With r²SCAN+rVV10, we obtain for the etch step (*O)Si(CH3)3 + FNO(g) → (*O)SiF(CH3)2 + CH3(NO)(g) (FNO replacing CH3) on trimethylsilyl-passivated SiO2 (101) surface (α-cristobalite model) with 2.4 ≡Si-O-SiMe3 and 2.4 OH per nm² (1.63 nm² surface cell) a Bader charge of the reacting Si at the TS of 3.05 e, a Bader charge of the reacting C at the TS of -0.45 e, a Bader charge of the reacting F at the TS of -0.78 e and a Bader charge of the reacting N at the TS of 0.73 e.
Calculations on the H-loss channel forming SiH(PH3)⁻ in DEA to gaseous SiH2(PH3) with B2GP-PLYP-D3(BJ)//ωB97X-D3(BJ) (remark: not checked against measurements) yield a thermodynamic energy threshold E_thr at 0 K of 2.52 eV.
With r²SCAN-D4/SMD//B3LYP-D4 with no outer waters, we obtain for the aqueous conversion of [Co(C4H4O6)(H2O)4]⁺ (octahedral, singlet, ligand bound by 1 alcohol O and 1 carboxyl O, protonated at alcohol O and carboxyl O) to [Co(C4H5O6)(OH)(H2O)3]⁺ (octahedral, quintet, ligand bound by 1 alcohol OH and 1 carboxyl O, protonated at alcohol O, carboxyl O and coordinated alcohol O) (balanced by liquid water; ligand, in any protonation state: L-tartrate) (remark: not checked against measurements) a change in standard Gibbs free energy at 25 °C of 45.4 kJ mol⁻¹.
With r²SCAN+rVV10, we obtain for a free-standing (100)-oriented anatase TiO2 film (I41/amd, 12 cation layers thick) (clean surface) (remark: this method missed its lab check) a Δd_7,8/d_bulk (cation layers counted from the higher-vacuum-level face) of -3.3 %, a Δd_8,9/d_bulk (cation layers counted from the higher-vacuum-level face) of 4.7 %, a Δd_9,10/d_bulk (cation layers counted from the higher-vacuum-level face) of -6.6 %, a Δd_10,11/d_bulk (cation layers counted from the higher-vacuum-level face) of 11.0 % and a Δd_11,12/d_bulk (cation layers counted from the higher-vacuum-level face) of -13.9 %.
With ωB97M-V//ωB97X-D3(BJ), we obtain for the gas-phase dissociative ionization e⁻ + tBuNH2 → CH3C(CH2)(CH3)NH2 + H⁺ + 2 e⁻ (parent molecule: tert-butylamine) a thermodynamic energy threshold E_thr at 0 K of 17.77 eV.
With RPBE//r²SCAN+rVV10, we obtain for the GaAs(110) surface carrying 13.3 adsorbed chlorine atoms per nm², with no adsorbates beforehand (1.35 nm² surface cell) (remark: a rebuilt layer, which a real surface needn't reach; r2SCAN+rVV10 missed its lab check on level shifts) a shift of the vacuum level from the unmodified surface, relative to the potential deep in the slab of 1.94 eV.
With r²SCAN, we obtain for F on O's site in amorphous In-Ga-Zn oxide (In:Ga:Zn = 1:2:1) (charge +1, as a fluoride ion, with F bonded to Ga at 1.90 Å, In at 2.40 Å) (remark: a learned potential made the glass) a highest harmonic vibrational frequency of the defect atoms (host fixed) of 407 cm^-1 and a net atomic charge of that F from Bader analysis of -0.80 e.
Calculations on atomic N adsorbed on bare wurtzite ZnO(10-10) (adsorbate loading of 0.75 per nm²) with ωB97M-V//r²SCAN+rVV10 (remark: not checked against measurements; a bond of the surface opens) yield an E_slab+ads − E_slab − E_ads,free of -1.66 eV and an adsorption energy relative to ½ N2 of 3.35 eV.
Calculations on the reaction Si-H + HCl → Si-Cl + H2 of one molecule with one Si-H bond in Si36N22C28H54 model of a-SiCN:H at 39 at% H (at one 1.49 Å Si–H bond selected for a low transition-state energy, attacked Si coordinated by 1 H, 1 N and 2 C, leaving H by 1 Si) with rev-vdW-DF2 on r²SCAN+rVV10 geometries (remark: barely checked against measurements; the glass is a bond-switching model; probably about 0.2 eV too low, to judge by coupled cluster on molecules) yield a transition state energy ETS (referenced to the free gas and pristine glass) of 0.68 eV and an energy barrier relative to the most stable pre-reaction complex at the bond of 1.06 eV.
Calculations on CH2N(CH2)NH2(a) → CH2NCH2(a) + NH2(a) on the iridium (111) surface with optB88-vdW//rev-vdW-DF2 (remark: the same calculation in rev-vdW-DF2 missed its lab check) yield an ETS − EIS, with the adsorbed reactant as initial state of 1.11 eV.
Calculations on the loss of one H atom from adsorbed CH3CCH to the Al/Ir-terminated IrAl(110) surface, leaving CH3CC* and H* with r²SCAN+rVV10//rev-vdW-DF2 (remark: the same calculation in rev-vdW-DF2 missed its lab check) yield an ETS − EIS, with the adsorbed reactant as initial state of 1.60 eV and an apparent activation barrier, referenced to the gas-phase reactant of -1.42 eV.
Calculations on the N_S defect in freestanding single-layer 2H-MoS2 at +4% biaxial strain with r²SCAN+rVV10 (remark: not checked against measurements) yield a neutral formation energy with elemental references N2 gas and α-sulfur of 2.14 eV.
With HSE06 on r²SCAN geometries, we obtain for a Ga atom (neighbours O at 1.84, 1.85, 1.87 and 1.93 Å; nearest metal Ga at 2.72 Å; 4.49 Å from the defect) at an O vacancy (charge +1; the missing O was bonded to 1 In and 2 Ga; nearest metals Ga at 2.2 Å, In at 2.3 Å, Ga at 2.9 Å, In at 2.9 Å and Zn at 3.6 Å) in InGaZnO4 in the amorphous state (remark: not checked against measurements; a learned potential made the glass; this method's Ga and In couplings were 30 to 70% too small in two measured radicals; the isotropic part lacks core polarization; this form is never the stable one in HSE06) a ⁶⁹Ga isotropic hyperfine coupling constant of 64.2 MHz, a smallest-magnitude principal component of the ⁶⁹Ga HFC tensor of 60.8 MHz, a principal ⁶⁹Ga HFCC (middle in magnitude) of 61.1 MHz and a principal value of A(⁶⁹Ga) with the largest magnitude of 70.9 MHz.
Calculations on interstitial Cu diffusion in theta-alumina (path: the lowest for long-range travel along one line, charge +1) with r²SCAN (remark: not checked against measurements) yield a lowest principal component of the activation elastic dipole tensor, transition state minus the orientation average of the ground state (positive if the crystal expands) of -1.0 eV, a middle principal value of the elastic dipole difference between the transition state and the orientational average of the ground state, positive for expansion of -0.9 eV and a largest principal value of the saddle-point elastic dipole tensor relative to the orientationally averaged ground-state dipole tensor (positive for lattice expansion) of 0.2 eV.
With r²SCAN-D4//ωB97X-D3(BJ), we obtain for the gas-phase dissociative electron attachment e⁻ + RhCl(NH2) → Rh(NH2) + Cl⁻ (remark: not checked against measurements; a ground state's spin is unsure) a thermodynamic energy threshold E_thr at 0 K of 0.02 eV.
Calculations on a Zn atom (bonded to 3 O; to 4 O without the defect; 1.51 Å from the defect) at an O vacancy (charge 0; the missing O was bonded to 1 In and 3 Zn; nearest metals Zn at 1.5 Å, Zn at 1.6 Å, In at 2.0 Å, Zn at 3.1 Å and Ga at 3.6 Å) in amorphous In-Ga-Zn-O (In:Ga:Zn = 2:1:2) with r²SCAN (remark: such values missed their lab check; a learned potential made the glass) yield an electric quadrupole interaction constant C_Q(⁶⁷Zn) of 16.4 MHz and an electric field gradient asymmetry parameter of 0.75.